First-principles data

Within DFT (r2SCAN), tetragonal LiBe2BO4 (space group I-4) is found to have a net magnetic moment μ of 0.00 Bohr magnetons per atom.

monoclinic Ru4C (space group P2/m) was studied in DFT (r2SCAN), where its net magnetic moment μ equals 0.00 Bohr magnetons per atom.

monoclinic Sr2MnMoO6 was studied in r2SCAN+U, where its net magnetic moment μ equals 0.00 Bohr magnetons per atom.

monoclinic BiCu(CO3)2 (space group P21/c) was studied in r2SCAN+rVV10, where its net magnetic moment μ equals 0.00 Bohr magnetons per atom.

Within DFT (r2SCAN), hexagonal TiMn2SiC2 (space group P63/mmc) is found to have a net magnetic moment μ of 0.00 Bohr magnetons per atom.

rhombohedral Sc2ZrSnO6 (space group R3) was studied in DFT (r2SCAN), where its net magnetic moment μ equals 0.00 Bohr magnetons per atom.

Within DFT (r2SCAN), TiAuGa (space group F-43m) is found to have a net magnetic moment μ of 0.00 Bohr magnetons per atom.

Within DFT (r2SCAN), ThTi6N2 (space group C2/m) (remark: the magnetic order is undecided) is found to have a net magnetic moment μ of 0.06 Bohr magnetons per atom.

Within DFT (r2SCAN), trigonal KNa2Sc2TiSe6 (space group P31m) (remark: the magnetic order is undecided) is found to have a net magnetic moment μ of 0.08 Bohr magnetons per atom.

Within DFT (r2SCAN), orthorhombic CaMg5Bi3 (space group Amm2) is found to have a net magnetic moment μ of 0.00 Bohr magnetons per atom.

Within r2SCAN+rVV10, monoclinic B5AsN4 (space group P21) is found to have a net magnetic moment μ of 0.00 Bohr magnetons per atom.

orthorhombic Ti2CoB6 (space group Pmma) was studied in DFT (r2SCAN), where its net magnetic moment μ equals 0.00 Bohr magnetons per atom.

Y2CuO4 (space group I4/mmm) was studied in r2SCAN+U, where its net magnetic moment μ equals 0.00 Bohr magnetons per atom.

monoclinic RuSnSi2As5 (space group P21/c) was studied in r2SCAN+rVV10, where its net magnetic moment μ equals 0.00 Bohr magnetons per atom.

monoclinic Mn2WO7 (space group C2/c) was studied in r2SCAN+U+rVV10, where its net magnetic moment μ equals 0.00 Bohr magnetons per atom.

Within DFT (r2SCAN), orthorhombic TiVPd2Si2 (space group Pmn21) (remark: the magnetic order is undecided) is found to have a net magnetic moment μ of 0.18 Bohr magnetons per atom.

Nb2VO7 (space group Pnna) was studied in r2SCAN+U+rVV10 (remark: the magnetic order is undecided), where its net magnetic moment μ equals 0.10 Bohr magnetons per atom.

Within DFT (r2SCAN), tetragonal Fe2Al3 (space group I4/mmm) is found to have a net magnetic moment μ of 0.00 Bohr magnetons per atom.

Ni3Fe8TeO18 (space group Pc) was studied in r2SCAN+U, where its net magnetic moment μ equals 0.00 Bohr magnetons per atom.

As measured, Co2VO4 (spinel, Fd-3m) has a saturation moment per atom of 0.03 μB (4 K). Within r2SCAN+U, orthorhombic Co2VO4 (space group Pmn21) is found to have a net magnetic moment μ of 0.57 Bohr magnetons per atom.

Within DFT (r2SCAN), orthorhombic Ba2(AsO4)F (space group Pnnm) is found to have a net magnetic moment μ of 0.00 Bohr magnetons per atom.

monoclinic AgGeSiTe4 (space group C2/c) was studied in r2SCAN+rVV10, where its net magnetic moment μ equals 0.00 Bohr magnetons per atom.

monoclinic Ru2SiO7 (space group P2) was studied in r2SCAN+rVV10, where its net magnetic moment μ equals 0.00 Bohr magnetons per atom.

trigonal PdCrTe2 (space group P-3m1) was studied in DFT (r2SCAN), where its net magnetic moment μ equals 0.00 Bohr magnetons per atom.